Computed values

Mg2TiSnO6 (R3)
functional: GGA-PBEsol
calculated band gap: 3.2 eV

ScInYGaN4 (P2/m), neutral In-on-Sc antisite, pure-element reservoirs, 32-atom supercell
functional: PET-OMat-S (machine-learned potential)
formation enthalpy: 4.2 eV

AgAuSSe (R3m), (11-20) surface plane, 6.0 Å slab
functional: PET-OMat-S (machine-learned potential)
surface formation energy: 0.0 J/m2

Sn2GeSi2 (Imm2), As substituting for Si (site 3 of 4), 25% As
functional: r²SCAN
D(E) averaged from about 0.4 eV below to about 0.4 eV above EF: 0.161 states/eV per atom

shandite-type Rh3Pb2Se2, neutral Se vacancy, 28-atom simulation cell
functional: GGA-PBEsol
D(E) averaged from about 0.4 eV below to about 0.4 eV above EF: 0.541 states/eV per atom

K2ClBr (R-3m), (11-20) surface, 6.8 Å film
functional: GGA-PBE
calculated band gap: 3.8 eV

luzonite-type In0.25Ga0.75P
functional: GGA-PBEsol
excess enthalpy over a mechanical mixture of F-43m InP and F-43m GaP: 20.88 meV atom⁻¹

ordered Na0.5K0.5Cl (R-3m), (11-20) surface plane, 6.4 Å slab
functional: PET-OMat-S (machine-learned potential)
surface formation energy: 0.3 J/m2